| formula | space group | system | method | remark | result |
|---|---|---|---|---|---|
| MgPd₂Zn(110) surface | P4/mmm | 8.3 Å film | PBEsol | - | surface energy γ 1.41 J/m² |
| Po | Pm-3m | (311) surface, 11.9 Å film | r2SCAN | - | surface energy γ 0.25 J/m² |
| Ag₃SbTe₄ | C2/m | Te-site Bi (BiTe) (next to 4 Ag and 2 Sb), 1 in 12 | LDA | - | DOS near EF (about ±0.4 eV) 0.435 states/eV per atom |
| PtTa₂Se₆ | C2/m | - | HSE06 | doubtful: it includes the strain energy of another functional's geometry | enthalpy of formation -0.82 eV/atom |
| Ca₄Ir₄Ru₃Au | P2/m | - | r2SCAN | - | volume 18.0 A^3/atom |
| Ta₄W₂Mo₃ | P3̄m1 | - | vdW-DF3-opt1 | - | DOS near EF (about ±0.4 eV) 0.584 states/eV per atom |
| YSc₂Ni₃(110) surface | P4/mmm | 6.8 Å film | HSE12s | - | calculated bandgap 0.00 eV |
| TiRuNiPt | Pmmm | - | r2SCAN | - | lattice constant a 3.619 Å; cell length b 3.779 Å; cell parameter along the c axis 3.951 Å; ρ 12.38 g cm⁻³; avg. NN distance rNN 2.616 Å; average bond length from Ti to its 12 closest atoms 2.676 Å |